At the DFT-r2SCAN level, Ti$_3$N$_2$ (R$\bar{3}$c) shows a ΔE_H* (r2SCAN) of -1.20 eV. According to r²SCAN+rVV10, LiGe$_3$Te$_4$ (Cmmm) has a calculated VBM–CBM gap of 0.00 eV. According to r²SCAN+rVV10, Li$_2$Ni$_3$Sb$_2$ (R3m) has a minimum site-exchange energy of two unlike atoms of 0.23 eV. According to DFT-r2SCAN, BaPd$_2$Au$_3$ (P6/mmm) (remark: −1.65 eV on another face) has a ΔE_S* (r2SCAN) of -1.92 eV. At the r²SCAN+rVV10 level, the (111) surface plane of LiSiF$_5$ (C2/c) (remark: perhaps lowered by a distortion) shows a surface formation energy of 0.29 J/m^2. At the DFT-r2SCAN level, the (001) surface plane of LiPd$_3$Si$_2$ (Imm2) shows a surface formation energy of 1.27 J/m^2. At the DFT-PBEsol level, PbZrO$_4$ (P2/c) shows an E$_f$ of -2.15 eV atom⁻¹. At the a fit to the RPA's screening (on r²SCAN's bands) level, MgCd$_7$Te$_8$ (F$\bar{4}$3m) shows an inverse screening length of 1.12 Å⁻¹. At the r²SCAN+rVV10 level, Sb$_{14}$Te$_{13}$Se$_8$ (R$\bar{3}$) shows a bulk elastic modulus of 32 GPa. According to HSE06 with spin-orbit coupling where it matters, at 300 K, GaAlSb2 (R3m) has a valence-band DOS effective mass m$_d$* from HSE06 of 0.46 m₀. At the r²SCAN+U level, the (100) surface plane of NaV$_2$O$_4$ (Pmmn) (on: anion) shows an energy of adsorption E$_{ad}$ of H bound to an anion of -0.36 eV. According to vdW-DF-cx, Bi$_3$InSe$_6$ (R3m) has a volume per atom of 27.5 Å³ per atom.